Calculated properties

monoclinic Au4Ba8Ca (C2/m) by r²SCAN => single-crystal elastic constant C11 23.5 GPa, single-crystal elastic constant C12 9.7 GPa, single-crystal elastic constant C13 9.1 GPa, single-crystal elastic constant C22 23.7 GPa, single-crystal elastic constant C23 10.2 GPa, single-crystal elastic constant C33 22.9 GPa
tetragonal Cl2Cs2K2O (I4/mmm) by r2SCAN+SOC => spin splitting of the valence band 0.00 meV, linear-in-k valence-band spin-splitting parameter 0.00 eV Å, conduction-band spin splitting 0.00 meV, CB spin-splitting coefficient α 0.00 eV Å
orthorhombic PtRh5Zr2 (Pbam) by r²SCAN => main component Vzz of the EFG tensor at Zr 0.52 ×10²¹ V/m², ηQ(Zr) 0.11, absolute value of eQV_zz/h at the zirconium nucleus 2.23 MHz, max. NQR freq. (Zr) 0.666 MHz
orthorhombic Ca2Cu3Si5 (Ibam) by r²SCAN => unscreened Drude plasma frequency ħω_p 3.98 eV, lowest bare plasma energy over all polarisations 1.70 eV, energy of the lowest-lying plasmon 15.78 eV, solar absorptance at zero transmittance 45 %, visible light transmittance of a 10 nm film 22 %, hyperbolic spectral bandwidth Δ(ħω) 0.00 eV
tetragonal Au5Ga2Sr2 (P4/mmm) by r²SCAN => N(EF) 0.32 per eV per atom
tetragonal Bi2FO4Sc (P4/mmm) by HSE => computed minimum vertical gap between the valence and conduction bands 2.69 eV, computed E_gap with SO coupling 2.43 eV, computed minimum vertical band gap in the presence of SOC 2.51 eV
hexagonal In3Mg3Pd2Ru (P-62m) by r²SCAN => formation energy from the elements -0.4 eV atom⁻¹
Ca3ZnAl3 (C2/m) by r²SCAN => number of electrons in occupied 3d states per Zn atom 10, Zn 3d-band center vs. EF (occupied states) -7.26 eV, number of electrons in occupied 3p states per Al atom 3.1, Al 3p-band center vs. EF (occupied states) -1.67 eV